Simulation summary

We ran HSE06 ΔSCF on a C atom (bonded to 3 Si at 1.78 to 1.79 Å; 3.1 Å from the defect's centre; 0.8 Å into the 4H-SiC from the interface at the C face (000-1) of 4H-SiC) at a C dangling bond (backed by three Si) with added F (charge -2; 0.1 Å into the 4H-SiC from the interface at the C face (000-1) of 4H-SiC) in a stack of polar-face SiO2/4H-SiC interface model 3 (remark: atoms' shifts narrowly missed their lab check; one small model of the interface) and found that its C 1s core-level shift relative to the same atom in the defect-free structure is -4.26 eV.
We ran CCSD(T)//ωB97X-D3(BJ) on the gas-phase ion-pair formation e⁻ + Nb(NtBu)H → NbH⁻ + NtBu⁺ (rearranged) + e⁻ (remark: not checked against measurements; some of this molecule's thresholds have a large triples correction; a ground state's spin is unsure) and found that its thermochemical threshold Eth(0 K) is 11.00 eV.
When the gas-phase reaction SiI3OCH3 → SiHI3 + HCHO is calculated with PBE0-D3(BJ) (remark: not checked against measurements), the heat of reaction, ΔH, at 298 K is 196.9 kJ/mol and the ΔS_rxn (298 K, 1 bar) is 151 J/(mol K).
We ran harmonic transition-state theory on RPBE//rev-vdW-DF2 on the surface reaction BHF2_ads → BHF_ads + F_ads on single-crystal Ru(0001) (remark: a reactant or product has no intact minimum) and found that its decadic logarithm of the forward rate coefficient in s⁻¹ at 200 °C is 5.1, its decadic logarithm of the forward rate coefficient in s⁻¹ at 300 °C is 6.4, its decadic logarithm of the forward rate coefficient in s⁻¹ at 400 °C is 7.3 and its log10 of the probability of reaction per surface impingement from the gas at 300 °C is -6.2.
When the homogeneous gas-phase silylation step MoO2Cl2 + SiHCl3 → MoO2(SiCl3)Cl + HCl is calculated with transition-state theory with Eckart tunneling on PBE0-D3(BJ)//ωB97X-D3(BJ) (remark: not checked against measurements), the log10(k∞/cm³ molecule⁻¹ s⁻¹) at 100 °C is -36.6, the log10(k∞/cm³ molecule⁻¹ s⁻¹) at 200 °C is -31.9, the log10(k∞/cm³ molecule⁻¹ s⁻¹) at 300 °C is -28.8 and the log10(k∞/cm³ molecule⁻¹ s⁻¹) at 400 °C is -26.6.
We ran r2SCAN on ferroelectric orthorhombic (Pca2_1) Hf0.5Zr0.5O2 with 3.12% uncompensated oxygen vacancies (per O site) (stress-free, one Hf16Zr16O62 SQS, most favourable unconstrained ferroelectric reversal path identified in a cell of 32 f.u.) (remark: not checked against measurements; a path that begins at a vacancy wasn't tried) and found that its polarization switching barrier is 57.3 meV per formula unit.
We ran DD-r²SCAN + one-dimensional multiphonon theory with HSE06 coupling on a gallium–oxygen divacancy (VGa–VO) in InGaZnO4 (P2/m) (with an ordered cation distribution, O site with local environment 2 Ga + 2 Zn, mean neighbour distance 1.99 Å, net spin moment 1 μB when the charge is +2 and 2 μB when it is +1, in a metastable geometry when it is +2) (remark: may be a broken-symmetry spin state; one charge is never the lowest (negative U); other routes probably dominate; such values missed their lab check badly, and real capture can be far faster) and found that its direct multiphonon-emission cross section for valence-band hole capture at 300 K, q = +1 is 3.5e-20 cm².
We ran B2GP-PLYP-D3(BJ)//ωB97X-D3(BJ) on the gas-phase dissociation Se(NH2)(OiPr) → Se(NH2) + OiPr (remark: not checked against measurements) and found that its bond dissociation energy D_0 is 2.30 eV.
We ran r²SCAN + Boltzmann transport with electron-phonon scattering on C49 TiSi2 (Cmcm) (b > c > a) (remark: this method missed its lab check on Hall coefficients for a constant mean free path; so anisotropic that a polycrystal's value can lie far from the mean) and found that its ordinary RH (B ∥ a, B → 0, 295 K) is -14.7 ×10⁻¹⁰ m³/C, its ordinary RH (B ∥ b, B → 0, 295 K) is -0.601 ×10⁻¹⁰ m³/C, its low-field ordinary Hall coefficient RH at 295 K for B ∥ c is -5.24 ×10⁻¹⁰ m³/C, its directional mean of the ordinary Hall coefficient for ωcτ ≪ 1 at 295 K (RH < 0 for electrons) is -6.86 ×10⁻¹⁰ m³/C and its phonon-limited Hall mobility at 295 K from direction-averaged transport coefficients is 40 cm²/Vs.
We ran harmonic transition-state theory on rev-vdW-DF2 on the reaction iPr-dad* → 2 CH3CH(CH3)NCH* on Ni/Si-terminated NiSi(111) (iPr-dad: 1,4-diisopropyl-1,4-diazabutadiene) (remark: this method missed its lab check on barriers; the surface itself rearranges; the barrier may be too low, as DFT didn't follow the whole path) and found that its decadic logarithm of the forward rate coefficient in s⁻¹ at 200 °C is 6.8, its decadic logarithm of the forward rate coefficient in s⁻¹ at 300 °C is 8.1 and its decadic logarithm of the forward rate coefficient in s⁻¹ at 400 °C is 8.9.
When the structure with 7 atomic layers of bcc tungsten (110) sandwiched between fcc iridium (111) leads (written from the bottom layer up, lattice-matched with 15:14:15 surface cells, strains up to 1.8%, close-packed rows misoriented by 11° at the lower interface and 11° at the upper, upper lead a twin of the lower) is calculated with LAK + Landauer transport (remark: the same calculation in r2SCAN missed its lab check on sharp joins of pure metals; an idealized interface), the area-normalized resistance is 2.70 fΩ m², the electron reflection coefficient R (mean) is 83.3 % and the area-normalised Landauer conductance, G/A is 0.3084 ×10¹⁵ S/m².
We ran r²SCAN + one-dimensional multiphonon theory with HSE06 coupling on carbon substituting for oxygen (CO) in monoclinic HfO2 (O site, CN = 3 (Hf), d_avg = 2.08 Å, M = 0 μB (q = +2), 1 μB (q = +1), metastable at q = +2) (remark: one charge is never the lowest (negative U); the spin is unsure; a lower electronic state was found; the host also self-traps holes; such values missed their lab check badly, and real capture can be far faster) and found that its direct multiphonon-emission cross section for valence-band hole capture at 300 K, q = +1 is 2.8e-19 cm².
When the etch step (*O)2Si(OH)2 + H2O(g) → (*O)Si(OH)3 + *OH (H2O breaking the Si-O back bond) on α-quartz SiO2(0001) with 9.7 geminal silanols per nm² (1.44 nm² cell) is calculated with transition-state theory on RPBE//r²SCAN+rVV10 (remark: r2SCAN+rVV10 missed its lab check on barriers), the log10 r (r in s⁻¹ per free site) from the gas phase at 1 Torr, 25 °C is -29.3, the log10 r (r in s⁻¹ per free site) from the gas phase at 1 Torr, 250 °C is -15.9, the log10 r (r in s⁻¹ per free site) from the gas phase at 1 Torr, 600 °C is -8.6 and the log10 of the unimolecular rate constant in s⁻¹ at 25 °C, adsorbed state to transition state is -21.7.
We ran r²SCAN+rVV10 on rutile TiO2 with 2 La for Ti and 1 O vacancy in 12 formula units (lowest arrangement found, stress-free, space group P1, the ideal rutile cell's axes a ≤ b) (remark: not checked against measurements; the rutile cell is probably only metastable; the rutile cell is partly reconstructed; the rutile cell can't hold a distortion that may lower it; an anion lies between two sites, so this means little; the cell is polar, so this may be a frozen ferroelectric's response; undoped rutile TiO2 comes out much too soft; includes local shifts around the defects) and found that its P_ion (formal charges) is 35.3 μC/cm².
When an In atom (with a share of the trapped electrons; neighbours O at 2.22, 2.22, 2.24 and 2.24 Å; nearest metal In at 2.75 Å; 3.97 Å from the defect) at interstitial H (charge -1; as a hydroxyl; nearest metals Zn at 2.6 Å, In at 2.6 Å, Zn at 3.0 Å, In at 3.0 Å and In at 3.2 Å) in a-In–Ga–Zn–O with cation ratio In:Ga:Zn = 5:1:3 is calculated with r2SCAN (remark: such values missed their lab check, which had only other elements; a learned potential made the glass; it may ionize in a larger cell; metals trap two of the electrons, and in HSE06 such forms are almost never as stable as charge +1; includes a lasting rearrangement of the glass), the ¹¹⁵In quadrupole coupling C_Q (eQV_zz/h) is -152 MHz and the quadrupole asymmetry parameter η is 0.74.
When gaseous Be(OH)2 (name: dihydroxoberyllium) is calculated with ωB97M-V without VV10//ωB97X-D3(BJ) (remark: not checked against measurements), the α_iso (static, electronic) is 3.53 Å³.